Calculated properties

When a neutral O vacancy (4-fold site) in ZrO2 in Pca21 (24-atom cell) is calculated with HSE06@PBE, the calculated largest spacing between adjacent energy levels near the Fermi level is 3.305 eV and the calculated E_LUMO − E_HOMO is 1.961 eV. Measurements on undoped ZrO2 (phase not stated) find a band gap of 5.8 eV.